| Formula | Symmetry | System | Functional | Remark | Result |
|---|---|---|---|---|---|
| beta-silicon nitride | P6_3/m | O_N center (site 1 of 2), 1-in-16 replacement | PBE | doubtful | total spin magnetic moment of the cell 0.108 μB; maximum site-projected spin moment 0.011 μB |
| CsRbSnI6 | F-43m | neutral Rb vacancy, 36-atom cell | HSEsol | - | total spin magnetic moment of the cell 1.003 μB; maximum site-projected spin moment 0.031 μB |
| Mg2Ti3O8 | P6_3mc | Bi_Mg center (4-fold site), 1-in-4 replacement | LDA | doubtful: the moment doesn't fit the electron count, so bands are partly filled on this k-mesh | total spin magnetic moment of the cell 0.840 μB; maximum site-projected spin moment 0.169 μB |
| Fe3CoNi8 | Pmmm | Al substituting for Ni (site 2 of 5), 12.5% Al | LAK | doubtful | total spin magnetic moment of the cell 15.4 μB |
| Ga6PAs2Sb3 | Pm | neutral Va_Sb center (site 2 of 3), 24-atom simulation cell | RPBE | doubtful | total spin magnetic moment of the cell 0.291 μB; maximum site-projected spin moment 0.069 μB |
| graphite (carbon) | P6_3/mmc | Li_C center (site 1 of 2), 1-in-48 replacement | rVV10 | doubtful: the moment doesn't fit the electron count, so bands are partly filled on this k-mesh | total spin magnetic moment of the cell 1.289 μB; maximum site-projected spin moment 0.171 μB |
| cadmium fluoride | I4/mmm | O_F center, biaxial ε∥ = -1.2% on (001), 6.25% O | LDA | - | total spin magnetic moment of the cell 1 μB; maximum site-projected spin moment 0.631 μB |
| WSSe | P3m1 | Sb_Se center (site 2 of 4), 1-in-12 replacement | r2SCAN+D3(BJ) | doubtful: the moment doesn't fit the electron count, so bands are partly filled on this k-mesh | total spin magnetic moment of the cell 0.875 μB; maximum site-projected spin moment 0.130 μB |